Calculated properties

At the r²SCAN on r²SCAN+rVV10 geometries level, intact adsorbed iPrOH on SiO$_2$ (amorphous, 4.1 surface OH per nm²) (adsorbed at an areal density of 0.69/nm²) (remark: one small patch, and a learned potential made the glass; the surface is metastable, as it has a lower form) shows a vacuum level (VL) shift due to the adsorbate, referenced to the adsorbate-free surface of -0.14 eV.

According to scalar-relativistic r²SCAN, a free pair of neutral argon and cobalt atoms (μ < 0 if Co is δ−, lowest-energy electronic solution found) has an electric dipole moment μ(r = 1.1 Å) of 1.75 D, an electric dipole moment μ(r = 1.2 Å) of 1.65 D, an electric dipole moment μ(r = 1.3 Å) of 1.65 D, an electric dipole moment μ(r = 1.4 Å) of 1.21 D, an electric dipole moment μ(r = 1.5 Å) of 0.66 D and an electric dipole moment μ(r = 1.6 Å) of -0.03 D.

According to PBEsol, polar orthorhombic (Pca21) Hf0.5Zr0.5O2 with Sm on 12.5% of the cation sites and compensating vacancies on 3.12% of the O sites (stress-free, one quasi-random Hf14Zr14Sm4O62 cell) (remark: not checked against measurements; the polar phase is strongly distorted) has a bulk modulus K (VRH) of 198 GPa and a shear modulus G (VRH) of 85 GPa.

According to r²SCAN+rVV10//rev-vdW-DF2, scission of CH$_2$OH* into CHOH* and H* on the (011) face of PtSi terminated by Si (axes b < a < c) (remark: not checked against measurements) has a reaction energy with each species adsorbed separately of 0.31 eV.

According to r²SCAN+rVV10, SiHCl$_3$ on Si(100)-(2×1) with each dimer atom capped by a single H (molecularly adsorbed at 0.85 per nm²) has a total Bader charge summed over the adsorbate atoms, net of nuclear charge of -0.02 e and a VL shift upon adsorption of 0.19 eV.

At the LAK on r²SCAN geometries level, an O atom (bonded to 3 In and 1 Ga; 3.04 Å from the defect) at an O vacancy holding one H (charge +1; as H on metal; the missing O was bonded to 1 In, 1 Ga and 2 Zn; nearest metals In at 1.9 Å, Zn at 2.0 Å, Zn at 2.1 Å, Ga at 2.2 Å and Ga at 3.6 Å) in non-crystalline In–Ga–Zn oxide with [In]:[Ga]:[Zn] = 2:1:1 (remark: such values missed their lab check; a learned potential made the glass) shows a ¹⁷O quadrupole coupling C_Q (eQV_zz/h) of -2.62 MHz.

At the HSE06 on r²SCAN geometries level, an In atom (with a share of the trapped electrons; neighbours O at 2.04, 2.19 and 2.22 Å; nearest metal Ga at 2.63 Å; 2.53 Å from the defect) at an O vacancy holding one H (charge -1; as H on metal; the missing O was bonded to 1 In and 3 Ga; nearest metals Ga at 2.0 Å, Ga at 2.2 Å, Ga at 2.5 Å, In at 2.5 Å and In at 2.9 Å) in amorphous InGaZnO4 (remark: such values missed their lab check, which had only other elements; a learned potential made the glass; metals trap two of the electrons, and in HSE06 such forms are almost never as stable as charge +1) shows a ¹¹⁵In NMR quadrupolar coupling parameter C_Q of -358 MHz and a η$_Q$ of 0.47.

At the transition-state theory with Eckart tunneling on PBE0-D3(BJ)//ωB97X-D3(BJ) level, the gas-phase silylation Co(acac)2 + SiH4 → Co(SiH3)(acac) + Hacac (Hacac: acetylacetone (enol), acac: acetylacetonate) (remark: not checked against measurements) shows a log10 of the bimolecular rate constant in cm³/(molecule·s) at 100 °C (high-pressure limit) of -32.0, a log10 of the bimolecular rate constant in cm³/(molecule·s) at 200 °C (high-pressure limit) of -27.8, a log10 of the bimolecular rate constant in cm³/(molecule·s) at 300 °C (high-pressure limit) of -25.1 and a log10 of the bimolecular rate constant in cm³/(molecule·s) at 400 °C (high-pressure limit) of -23.1.

According to r²SCAN-D4//ωB97X-D3(BJ), gaseous TiH2 (name: titanium dihydride) (remark: not checked against measurements; a ground state's spin is unsure; not a one-electron transition, so may not be a spectrum's first strong band) has a vertical photodetachment energy of the anion of 0.76 eV.

According to r2SCAN, a Zn atom (bonded to 4 O; 2.80 Å from the defect) at an O vacancy holding one H (charge +1; as H on metal; the missing O was bonded to 4 Zn; nearest metals Zn at 1.9 Å, Zn at 2.1 Å, Zn at 2.4 Å, Zn at 2.8 Å and Zn at 2.9 Å) in non-crystalline In–Ga–Zn oxide with [In]:[Ga]:[Zn] = 1:1:4 (remark: not checked against measurements; a learned potential made the glass; without the cell's charged background, about 0.2 eV higher per unit of positive charge; with the core hole its sign may differ) has an initial-state ΔBE(Zn 1s) vs. the Zn mean in the defect-free film of 0.38 eV and a defect-induced initial-state shift in the Zn 1s binding energy of the same atom of 0.08 eV.

At the optB88-vdW//rev-vdW-DF2 level, the elementary step CH$_3$CH(CH$_3$)NC(CH$_3$)(O)NCH(CH$_3$)CH$_3$* + O* → CH$_3$CH(CH$_3$)NC(CH$_3$)(O)NC(CH$_3$)CH$_3$* + OH* on Co(0001) (remark: the same calculation in rev-vdW-DF2 missed its lab check) shows an activation energy relative to the separately adsorbed reactants of 1.42 eV.

According to HSE06, B on Mg's site next to a vacancy of O in MgO (space group Fm-3m) (in its lowest form at each charge) (remark: not checked against measurements) has a formation enthalpy change ΔH$_f$ of the defect (q = +3, E$_F$ = E$_{VBM}$) at -1.5% hydrostatic volumetric strain of 152 meV, a formation enthalpy change ΔH$_f$ of the defect (q = +3, E$_F$ = E$_{VBM}$) at +1.5% hydrostatic volumetric strain of -160 meV, an E$_f$(ε) − E$_f$(0) for charge state q = +3 with E$_F$ at the VBM, biaxial strain ε = -2% in the (001) plane, most favorable orientation of 304 meV, an E$_f$(ε) − E$_f$(0) for charge state q = +3 with E$_F$ at the VBM, biaxial strain ε = +2% in the (001) plane, most favorable orientation of -376 meV, a change in defect formation energy at -1% strain under uniaxial stress along [110] for charge state +3, most favorable orientation, Fermi level at the VBM of 122 meV and a change in defect formation energy at +1% strain under uniaxial stress along [110] for charge state +3, most favorable orientation, Fermi level at the VBM of 10 meV.

According to optB88-vdW//rev-vdW-DF2, the reaction Ti(N(CH3)2)Cp(NH)* → Ti(N(CH3)2)CpN* + H* on N/Ti-terminated TiN(100) (remark: the same calculation in rev-vdW-DF2 missed its lab check) has an activation energy (E$_a$) relative to the adsorbed reactant state of 1.59 eV.

According to r²SCAN+rVV10, an Al atom (bonded to 3 C, and to Si and 2 Ti of the surface) of intact adsorbed AlMe3 on bare (001) surface of C54-TiSi$_2$ (adsorbed at an areal density of 0.64/nm²) (remark: the thin slab distorts; the surface is metastable, as it has a lower form; a bond of the surface opens) has a shortest Al-C bond distance of 2.08 Å, a max. Al-C bond distance of 2.12 Å, an adsorbate–surface Al–Si bond length of 2.58 Å, a shortest Al–Ti bond length to the surface of 2.93 Å, a max. Al-Ti bond length (adsorbate-substrate) of 3.00 Å and a z − z(top heavy atom of the adsorbate-free surface) of 1.4 Å.

According to rev-vdW-DF2, a single I_Ru defect on a site 3.9 Å under the stepped (10$\bar{1}$5) surface of Ru (remark: this method missed its lab check on pure metals) has an energy to replace one ruthenium atom with iodine, referred to gaseous HI less half a molecule of H$_2$ and to solid ruthenium of 3.49 eV.

At the r2SCAN level, an In atom (bonded to 5 O; 3.39 Å from the defect) at an O vacancy (charge +2; the missing O was bonded to 3 In and 1 Zn; nearest metals Zn at 2.5 Å, In at 2.6 Å, In at 2.7 Å, In at 2.7 Å and In at 3.0 Å) in a-In-Zn-O (cation ratio In:Zn = 5:1) (remark: such values missed their lab check, which had only other elements; a learned potential made the glass) shows a ¹¹⁵In NMR quadrupolar coupling parameter C_Q of -248 MHz and a η$_Q$ of 0.83.